According to LAK, Li2HgSnSeTe3 (Cm) (+2.4% uniaxial strain along [010], other dimensions held) has a calculated minimum direct band gap of 0.890 eV. At the HSE06 level, InAl4P5 (I-4) shows a calculated minimum direct band gap of 2.815 eV. At the r2SCAN level, aluminum phosphide (P4_2/mnm, No. 136) (+1.5% biaxial strain in the (100) plane, other dimensions held) shows a calculated minimum direct band gap of 2.107 eV. When unstrained AlP (zincblende, F-43m) is measured, the smallest direct gap is 3.62 eV (298 K). According to BEEF-vdW, Cd7S6Se (R3m, No. 160) has a calculated minimum direct band gap of 0.696 eV. At the HSE06 level, AlLi2S3SeY (Pm, No. 6) shows a calculated minimum direct band gap of 2.656 eV. According to DSH, Ag2SnCl6 (R-3) has a calculated minimum direct band gap of 5.058 eV. At the GLLB-SC level, wurtzite GaN (P63mc) (+2.4% uniaxial strain along [1-100]) shows a calculated minimum direct band gap of 2.970 eV. In the lab, unstrained GaN (P63mc) shows a band gap of 3.5 eV (bulk). At the HSE03 level, H2RbSi (C2, No. 5) (+1% biaxial strain in the (100) plane) shows a calculated minimum direct band gap of 2.816 eV.